{"compound": "Bi4TeSO12", "space_group": "C222, No. 21", "method": "r²SCAN+D3(BJ)-ATM", "mean electronic dielectric constant ε∞": 5.140, "long-wavelength refractive index n∞ averaged over polarisation directions": 2.267}
{"compound": "ZnBiS2Cl", "space_group": "C2/m, No. 12", "method": "r2SCAN", "mean electronic dielectric constant ε∞": 7.718, "long-wavelength refractive index n∞ averaged over polarisation directions": 2.778}
{"compound": "zinc monoselenide", "system": "external pressure of 0.5 GPa", "method": "LDA", "remark": "doubtful", "mean electronic dielectric constant ε∞": 7.552, "long-wavelength refractive index n∞ averaged over polarisation directions": 2.748, "experiment": "ZnSe (cubic, F-43m) at ambient pressure: electronic permittivity = 5.9, refractive index = 2.6 (single crystal, at 633 nm)"}
{"compound": "Sr6SbAs2Br3", "space_group": "C2/m, No. 12", "method": "PBEsol", "remark": "doubtful", "mean electronic dielectric constant ε∞": 6.308, "long-wavelength refractive index n∞ averaged over polarisation directions": 2.512}
{"compound": "LuCuOTe", "space_group": "P4/nmm, No. 129", "method": "PBEsol", "remark": "doubtful: two programs disagree under PBEsol", "mean electronic dielectric constant ε∞": 9.615, "long-wavelength refractive index n∞ averaged over polarisation directions": 3.101, "birefringence Δn (ne − no)": -0.244}
{"compound": "AlPOTeSe2", "space_group": "P1, No. 1", "method": "PBEsol", "mean electronic dielectric constant ε∞": 7.021, "long-wavelength refractive index n∞ averaged over polarisation directions": 2.650}
{"compound": "Cs2TlPO4", "space_group": "Imm2", "method": "r²SCAN+D3(BJ)-ATM", "mean electronic dielectric constant ε∞": 3.148, "long-wavelength refractive index n∞ averaged over polarisation directions": 1.774}
{"compound": "LaYCu2S4", "space_group": "P-3m1, No. 164", "method": "PBEsol", "mean electronic dielectric constant ε∞": 5.743, "long-wavelength refractive index n∞ averaged over polarisation directions": 2.397, "birefringence Δn (ne − no)": 0.226}
{"compound": "magnesium titanium trioxide", "space_group": "Cmc21, No. 36", "method": "PBEsol", "mean electronic dielectric constant ε∞": 5.353, "long-wavelength refractive index n∞ averaged over polarisation directions": 2.314, "experiment": "MgTiO3 (geikielite (hexagonal), R-3): refractive index = 2.19 (mean index)"}
{"compound": "CsRb2TaPo4", "space_group": "I-42m, No. 121", "method": "PBEsol", "remark": "doubtful", "mean electronic dielectric constant ε∞": 5.887, "long-wavelength refractive index n∞ averaged over polarisation directions": 2.426}
{"compound": "BeCu2Cl4", "space_group": "I-42m, No. 121", "method": "r²SCAN+D4", "mean electronic dielectric constant ε∞": 3.478, "long-wavelength refractive index n∞ averaged over polarisation directions": 1.865, "birefringence Δn (ne − no)": -0.015}
{"compound": "MgZn7O8", "space_group": "P3m1, No. 156", "system": "+3% (0001) biaxial strain", "method": "r²SCAN+D3(BJ)", "mean electronic dielectric constant ε∞": 4.096, "long-wavelength refractive index n∞ averaged over polarisation directions": 2.024}
{"compound": "CsKRb2Li4Te4", "space_group": "I4mm, No. 107", "method": "r²SCAN+D4", "mean electronic dielectric constant ε∞": 4.158, "long-wavelength refractive index n∞ averaged over polarisation directions": 2.039, "birefringence Δn (ne − no)": -0.069}
{"compound": "monoclinic yttrium sesquioxide", "space_group": "C2/m, No. 12", "method": "r²SCAN+D3(BJ)", "mean electronic dielectric constant ε∞": 4.034, "long-wavelength refractive index n∞ averaged over polarisation directions": 2.009, "experiment": "refractive index = 1.97 (B, at 589 nm); Y2O3 (Ia-3): electronic permittivity = 3.7 (from n squared)"}
{"compound": "Zn2Si2P2SbAs", "space_group": "P1, No. 1", "method": "r2SCAN", "remark": "doubtful", "mean electronic dielectric constant ε∞": 11.27, "long-wavelength refractive index n∞ averaged over polarisation directions": 3.358}
{"compound": "Ag2ZnCl4", "space_group": "I-4, No. 82", "method": "PBEsol", "mean electronic dielectric constant ε∞": 3.592, "long-wavelength refractive index n∞ averaged over polarisation directions": 1.895, "birefringence Δn (ne − no)": -0.028}
{"compound": "InB4PSb4", "space_group": "I-4, No. 82", "method": "r2SCAN", "mean electronic dielectric constant ε∞": 13.88, "long-wavelength refractive index n∞ averaged over polarisation directions": 3.726}
{"compound": "Si2Se3O", "space_group": "C2", "method": "PBEsol", "mean electronic dielectric constant ε∞": 5.560, "mean phonon thermal conductivity κph at a temperature of 300 K [W/mK]": 4.814, "isotropic average of the lattice thermal conductivity tensor at 300 K in the absence of isotopic disorder [W/mK]": 4.967, "long-wavelength refractive index n∞ averaged over polarisation directions": 2.358}
{"compound": "Sn3GeO8", "space_group": "P-4m2, No. 115", "system": "+2% (110) biaxial strain", "method": "PBEsol", "remark": "doubtful", "mean electronic dielectric constant ε∞": 4.392, "long-wavelength refractive index n∞ averaged over polarisation directions": 2.096}
{"compound": "15R-zinc monosulfide", "method": "EV93", "mean electronic dielectric constant ε∞": 5.272, "long-wavelength refractive index n∞ averaged over polarisation directions": 2.296, "birefringence Δn (ne − no)": 0.018, "experiment": "ZnS (phase not stated): electronic permittivity = 5.13, refractive index = 2.356 (Ag-activated); ZnS (wurtzite, P63mc): size of the birefringence = 0.004 (single crystal, at 1400 nm)"}
{"compound": "CsKPdI3Cl", "space_group": "Pm, No. 6", "method": "PBEsol", "remark": "doubtful", "mean electronic dielectric constant ε∞": 3.582, "long-wavelength refractive index n∞ averaged over polarisation directions": 1.893}
{"compound": "Mg4GeTe3S2", "space_group": "Cm, No. 8", "method": "r2SCAN", "remark": "doubtful", "mean electronic dielectric constant ε∞": 12.93, "long-wavelength refractive index n∞ averaged over polarisation directions": 3.595}
{"compound": "LaSeF", "space_group": "P-6m2", "method": "r²SCAN+D3(BJ)", "mean electronic dielectric constant ε∞": 5.804, "long-wavelength refractive index n∞ averaged over polarisation directions": 2.409}
{"compound": "PbSbO2Br", "space_group": "Cmcm, No. 63", "method": "r2SCAN", "mean electronic dielectric constant ε∞": 5.539, "long-wavelength refractive index n∞ averaged over polarisation directions": 2.354}